Computed values

- RhGaCl₆ [No. 5]: HSE06 computed monolayer bandgap Eg 3.78 eV
- AsTe₂ [No. 12]: HSE06 computed monolayer bandgap Eg 0.93 eV
- CuCrP2S6 [P21/c]: HSE06 computed monolayer bandgap Eg 2.37 eV
- C₆H₆CdN₁₀O₂S [No. 2]: HSE06 computed monolayer bandgap Eg 4.16 eV
- SnGeS₃ [No. 14]: HSE06 computed monolayer bandgap Eg 2.73 eV
- BaSe₂F₁₀ [No. 15]: HSE06 computed monolayer bandgap Eg 6.66 eV
- PuTlRbSe₃ [No. 11]: HSE06 computed monolayer bandgap Eg 1.28 eV
- VS₂ [No. 164]: HSE06 computed monolayer bandgap Eg 0.58 eV